First-principles data

Task: estimate the r2SCAN on r2SCAN+rVV10 geometries result for a freestanding (001)-oriented antipolar Pbca Hf₀.₅Zr₀.₅O₂ thin film with a thickness of 6 cation layers (indexing cell: 10.0 × 5.2 × 5.1 Å, cation order: alternating Hf/Zr planes, H₂O coverage: 5 per 53 Å² cell on each face) (remark: not checked against measurements; some molecules are loosely bound and turn easily; sensitive to the arrangement of H).
Answer: absolute difference in E_vac between the top and bottom surfaces 0.01 eV

Task: estimate the RPBE//rev-vdW-DF2 result for the decomposition of surface-bound SiHI to surface-bound SiI and hydrogen adatom on Mo(321) (remark: not checked against measurements).
Answer: reaction energy with each species adsorbed separately -0.46 eV

Q: What does rev-vdW-DF2 give for SiF₂N(CH₃)₂ adsorbed on Si-terminated t-WSi₂(112) (remark: this method missed its lab check)?
A: The formation energy referenced to gas-phase CH₄, NH₃, SiH₄, HF and H₂ is -2.82 eV.

Task: estimate the HSE06-D3(BJ)//r2SCAN+rVV10 result for Mo(CO)6 adsorbed on dimerized (100) face of Si₀.₅Ge₀.₅ (2×1 reconstruction, every dimer atom singly H-terminated) (simulation cell cross-section 1.22 nm²) (remark: not checked against measurements; one random arrangement of the alloy).
Answer: molecular ΔE_ads (negative for binding) -0.57 eV

Task: estimate the PBE0-D3(BJ)//ωB97X-D3(BJ) result for the gas-phase dissociative ionization e⁻ + ZrCl3(NMe2) → ZrCl3 + NMe2⁺ + 2 e⁻ (remark: not checked against measurements; a ground state's spin is unsure; the ion is taken intact, though it has a lower isomer).
Answer: thermochemical threshold at 0 K 12.45 eV

Task: estimate the r2SCAN result for an O atom (bonded to 1 In, 1 Ga and 1 Zn; 3.48 Å from the defect) at interstitial H (charge +1; as a hydroxyl; nearest metals Zn at 2.5 Å, Zn at 2.6 Å, Ga at 2.7 Å, In at 2.7 Å and In at 2.9 Å) in amorphous In-Ga-Zn oxide (In:Ga:Zn = 2:2:1) (remark: not checked against measurements; a learned potential made the glass; without the cell's charged background, about 0.2 eV higher per unit of positive charge; with the core hole its sign may differ).
Answer: initial-state O 1s core-level binding energy shift relative to the O average in the defect-free film -0.62 eV and O 1s binding energy shift in the initial-state approximation, relative to the same atom without the defect 0.09 eV

Q: What does PBEsol ΔSCF on r2SCAN geometries give for the S–N complex (S_{N}–Nᵢ) in wurtzite AlN (space group P6₃mc) (charge 0, atom: S with 1 N at 1.67 Å and 4 Al at 2.13 to 2.65 Å, part of the defect) (remark: such values missed their lab check, which had only other elements)?
A: The ΔE_B(S 2p) relative to S_N (q = +1) is -0.56 eV.

Q: What does r2SCAN give for Mo2RuB2 (space group Pnnm) (r2SCAN structure, axes c < a < b)?
A: The specific Sharvin conductance, (111) plane is 0.706 ×10¹⁵ S/m².

Q: What does r2SCAN+rVV10//rev-vdW-DF2 give for an adlayer of MoCp on Si-terminated tetragonal MoSi2(112) (cell cross-section 1.65 nm^2) (remark: not checked against measurements)?
A: The average formation energy per adsorbate with respect to solid Mo, CH₄ gas and H₂ gas, 0.6 adsorbates/nm² is 3.87 eV, the average formation energy per adsorbate with respect to solid Mo, CH₄ gas and H₂ gas, 1.2 adsorbates/nm² is 3.80 eV, the average formation energy per adsorbate with respect to solid Mo, CH₄ gas and H₂ gas, 1.8 adsorbates/nm² is 3.87 eV, the average formation energy per adsorbate with respect to solid Mo, CH₄ gas and H₂ gas, 2.4 adsorbates/nm² is 3.92 eV, the average formation energy per adsorbate with respect to solid Mo, CH₄ gas and H₂ gas, 3.0 adsorbates/nm² is 4.15 eV and the average formation energy per adsorbate with respect to solid Mo, CH₄ gas and H₂ gas, 3.6 adsorbates/nm² is 4.42 eV.

Task: estimate the r2SCAN result for a Ga atom (neighbours O at 1.84, 1.85 and 1.93 Å; nearest metal Zn at 2.97 Å; 1.85 Å from the defect) with the most spin in its sphere at an O vacancy (charge +1; the missing O was bonded to 2 Ga and 2 Zn; nearest metals Ga at 1.9 Å, Zn at 2.4 Å, Zn at 2.4 Å, Ga at 2.7 Å and Ga at 3.5 Å) in amorphous mixed oxide of indium, gallium and zinc in the atomic proportions 1:3:6 (remark: a learned potential made the glass; this form is never the stable one in HSE06).
Answer: atomic s spin population ρ_s in the PAW sphere 0.127 electrons, p component of the local spin magnetization in the PAW sphere 0.113 electrons and d spin density integrated over the atom's PAW sphere 0.004 electrons

Q: What does transition-state theory on optB88-vdW//r2SCAN+rVV10 give for MoO2Cl2 adsorbed on a full inhibitor layer of tris(dimethylamino)(methyl)silane (bound by SiMe(NMe2)3 + H* → SiC5H15N2* + C2H7N; 1.4 per nm²), less one molecule per cell, on amorphous SiO₂ with 4.1 OH/nm² (simulation cell cross-section 1.45 nm²) (remark: not checked against measurements; one patch of a glass that a learned potential made; the slab has a lower form; with estimated vibrations)?
A: The k_B T² d ln k_des/dT for molecular desorption at 400 °C is 0.89 eV, the log10 of the molecular desorption rate constant in s⁻¹ at 250 °C is 9.6, the log10 of the molecular desorption rate constant in s⁻¹ at 400 °C is 11.6 and the log10 of the molecular desorption rate constant in s⁻¹ at 550 °C is 12.8.

Q: What does r2SCAN give for an O atom (bonded to 1 In and 3 Zn at 1.98 to 2.14 Å) in low-density amorphous InGaZnO₄ (4.75 g/cm³) (undefected host, quenched structure no. 8) (remark: such values missed their lab check; a learned potential made the glass)?
A: The nuclear quadrupole coupling constant C_Q of ¹⁷O is 3.29 MHz and the asymmetry parameter η of the electric field gradient tensor is 0.22.

Q: What does PBEsol give for wurtzite ZnO with Be on 25% of the cation sites ((0001) film at 0% biaxial strain, one quasi-random Zn36Be12O48 cell) (remark: not checked against measurements)?
A: The k_t² is 4.7 %.

Q: What does r2SCAN+rVV10 give for H₂ on clean W(110) (molecular adsorption, coverage 0.88 nm⁻²) (remark: partly dissociated, with a bond stretched by over 18%; at best metastable, as a reacted form is lower in r2SCAN+rVV10)?
A: The surface preparation energy (distortion to the adsorption geometry) is 0.05 eV, the deformation energy of the adsorbate is 0.32 eV, the adsorbate-slab interaction energy, excluding deformation energies is -0.94 eV, the nonlocal dispersion contribution to the adsorption energy is -0.07 eV, the zero-point energy change upon adsorption (ΔZPE) is 0.08 eV and the highest harmonic vibrational frequency of the adsorbate is 2310 cm⁻¹.

Q: What does rev-vdW-DF2//r2SCAN+rVV10 give for Zr(NMe2)4 adsorbed on Si(100)-(2×1), with one Cl on each dimer atom (molecular adsorption, coverage 0.85 nm⁻²) (remark: not checked against measurements; the gap nearly closes, so it's sensitive to the cell and method; at best metastable, as a reacted form is lower in r2SCAN+rVV10)?
A: The adsorption energy E_ads (negative = exothermic) is -0.56 eV.

Task: estimate the PBEsol (partly with r2SCAN force constants) + T-matrix and Boltzmann transport result for La on Hf's site in monoclinic HfO2 (space group P21/c) (charge -1, no free-carrier scattering, 1e20 defects/cm³) (remark: the same calculation in r2SCAN missed its lab check on dopants that give free carriers; the defect's scattering is probably a little low; the host's anharmonic force constants fit less well than usual).
Answer: average defect scattering rate of 1.5 THz phonons from the force-constant difference alone 5.1 ns⁻¹, average defect scattering rate of 2 THz phonons from the force-constant difference alone 24 ns⁻¹, average defect scattering rate of 3 THz phonons from the force-constant difference alone 53 ns⁻¹, average defect scattering rate of 4 THz phonons from the force-constant difference alone 56 ns⁻¹, average defect scattering rate of 6 THz phonons from the force-constant difference alone 68 ns⁻¹ and average defect scattering rate of 8 THz phonons from the force-constant difference alone 91 ns⁻¹

Q: What does rev-vdW-DF2 give for a substitutional aluminum impurity on a host site 0.7 Å below the stepped (211) face of rhodium?
A: The height h of Al above the top atoms of the bare surface is -0.68 angstrom, the Al off-centering distance is 0.06 angstrom, the d_min(Al–Rh) is 2.59 angstrom, the atoms-in-molecules (AIM) charge of aluminum is 1.73 e and the maximum host-atom displacement Δr_max is 0.08 angstrom.

Q: What does HISS give for a vacancy of Ga in beta-Ga2O3 (space group C2/m) (on the Ga site with 4 O neighbours at a mean 1.84 Å, net spin 3 μB at charge +2 and 2 μB at charge +1) (remark: the same atoms are lower as another defect; the spin is unsure; such values missed their lab check)?
A: The PL FWHM (0 K, electron capture, initial charge +2) is 0.69 eV.

Q: What does RPBE//rev-vdW-DF2 give for SiI₃OCH₃* dissociation to CH₃O* + SiI₃* on TaSi₂(10-12)-Si (remark: the path may rise further; only an estimate, as no saddle converged; further bonds break past the saddle)?
A: The transition-state energy referenced to the vapour-phase reactant is 0.97 eV.

Q: What does scalar-relativistic r2SCAN give for an isolated neutral Rb–Xe atom pair (lowest state found, E_int/V_nn, with V_nn the nuclear repulsion energy) (remark: not checked against measurements)?
A: The φ(r = 0.7 Å) is 0.0245, the φ(r = 0.8 Å) is 0.0171, the φ(r = 0.9 Å) is 0.0124, the φ(r = 1 Å) is 0.00930, the φ(r = 1.1 Å) is 0.00715 and the φ(r = 1.2 Å) is 0.00554.

Task: estimate the ωB97M-V//ωB97X-D3(BJ) result for W(CO)₅(OH₂)(g) dissociating to W(CO)₄(OH₂)(g) and CO(g) (remark: not checked against measurements).
Answer: bond dissociation energy at 0 K 1.57 eV

Task: estimate the rev-vdW-DF2 on r2SCAN+rVV10 geometries result for one Bi atom on a substrate-free 1T-ZrS₂ single layer with an isolated S vacancy in the upper atomic plane of S (remark: the same calculation in r2SCAN+rVV10 missed its lab check; may not be converged).
Answer: E_b at the lowest-energy site, relative to the free atom (positive = bound) 2.63 eV, penetration transition-state energy vs. free atom 0.84 eV, energy at the most stable site relative to an adatom on the pristine sheet -1.60 eV and ΔE_TS for passing through the sheet (ref. adatom on pristine sheet) 1.86 eV

Q: What does RPBE on r2SCAN+rVV10 geometries give for one Ni atom on free-standing pristine graphene, at 6% biaxial tension (remark: the same calculation in r2SCAN+rVV10 missed its lab check)?
A: The E_b at the lowest-energy site, relative to the free atom (positive = bound) is 1.43 eV and the penetration transition-state energy vs. free atom is 2.02 eV.

Task: estimate the ωB97M-V//ωB97X-D3(BJ) result for the gas-phase dissociation Ir(OAc)⁻ (rearranged) → Ir⁻ + OAc (remark: not checked against measurements; a ground state's spin is unsure).
Answer: 0 K dissociation energy 3.62 eV

Task: estimate the HISS + transition-state theory with r2SCAN prefactors result for oxygen vacancy in 2:3:1 amorphous In-Ga-Zn oxide (In:Ga:Zn cation ratio) (number of atoms: 174, sample index: 3) (remark: a learned potential made the glass; not checked against measurements).
Answer: log10 defect diffusivity (cm²/s), 100 °C, E_F at conduction band minimum, trapping at q = 0 -29.3, log10 defect diffusivity (cm²/s), 200 °C, E_F at conduction band minimum, trapping at q = 0 -23.1, log10 defect diffusivity (cm²/s), 300 °C, E_F at conduction band minimum, trapping at q = 0 -19.1 and log10 defect diffusivity (cm²/s), 400 °C, E_F at conduction band minimum, trapping at q = 0 -16.3

Task: estimate the LAK on r2SCAN geometries result for an O atom (bonded to 2 In, 1 Ga and 1 Zn; 2.61 Å from the defect) at an O vacancy holding two H (charge 0; as two H on metals; the missing O was bonded to 2 In, 1 Ga and 1 Zn; nearest metals Ga at 2.0 Å, In at 2.4 Å, Zn at 2.4 Å, In at 2.5 Å and In at 3.2 Å) in amorphous mixed oxide of indium, gallium and zinc in the atomic proportions 4:1:1 (remark: such values missed their lab check; a learned potential made the glass; the sign means little, as η is near 1).
Answer: nuclear quadrupole coupling constant C_Q of ¹⁷O -2.80 MHz

Task: estimate the rev-vdW-DF2 on r2SCAN+rVV10 geometries result for the reaction Si-O + HCl → Si-Cl + H-O of one molecule with one Si-O bond in porous OSG low-k dielectric (SiCOH) with Si:CH3 = 3:2 (represented by Si₂₇C₁₈O₄₅H₅₄) (lowest of all such bonds tested) (remark: barely checked against measurements; the glass is a bond-switching model; probably about 0.2 eV too low, to judge by coupled cluster on molecules; a higher saddle may lie on the way).
Answer: barrier height ΔE‡ relative to the infinitely separated molecule and glass 0.85 eV

Task: estimate the r2SCAN+rVV10 result for I41/amd TiO₂ (anatase) as a freestanding (001) slab 6 cation layers thick (double-sided adsorption, 1 NH₃ per side per (2×2) cell of 57 Å²) (remark: not checked against measurements).
Answer: surface energy per unit area (mean of both faces, relative to the crystal and free NH3 at 0 K) 1.03 J m-2

Task: estimate the DD-PBE0 on HSE06 geometries result for Cu at the Si position (Cu_{Si}) in Si₂N₂O (space group Cmc2₁) (Q = -1, S = 1, ~C1).
Answer: spin population summed over all Cu atoms 1.03 electrons, spin population summed over all N atoms 0.79 electrons, spin population summed over all O atoms 0.13 electrons and spin population summed over all Si atoms 0.05 electrons

Q: What does r2SCAN give for an O atom (bonded to 3 In and 1 Zn; 3.30 Å from the defect) at interstitial H (charge +1; as a hydroxyl; nearest metals Zn at 2.6 Å, In at 2.7 Å, In at 2.7 Å, In at 2.9 Å and Zn at 2.9 Å) in amorphous mixed oxide of indium, gallium and zinc in the atomic proportions 5:1:6 (remark: not checked against measurements; a learned potential made the glass; without the cell's charged background, about 0.2 eV higher per unit of positive charge; with the core hole its sign may differ)?
A: The initial-state O 1s core-level binding energy shift relative to the O average in the defect-free film is 0.46 eV and the O 1s binding energy shift in the initial-state approximation, relative to the same atom without the defect is 0.06 eV.

Q: What does B3LYP-D4/C-PCM give for Si–O bond scission in Si(OSiH₃)₂(CH₃)–OSiH₃ (low-k SiCOH cluster model) by HF together with H₃O⁺ in water (with 3 extra waters treated explicitly, 1 mol L⁻¹ preassembled etchant, direct pathway involving no adduct) (remark: this method missed its lab check)?
A: The Gibbs energy change at 25 °C on going from the structure at the foot of the ωB97M-V barrier to the one at its top is 92.1 kJ mol⁻¹.

Q: What does r2SCAN+rVV10 give for an F atom (bonded to Zr of the surface) of reacted WF6 (split into F5W (on O and Zr) and F (on Zr)) on clean monoclinic ZrO₂(-111) surface (surface coverage 0.75 nm⁻²) (remark: other products may be lower)?
A: The adsorbate–substrate bond distance d(F–Zr) is 1.90 angstrom and the height above the topmost non-hydrogen atom of the adsorbate-free surface is 1.0 angstrom.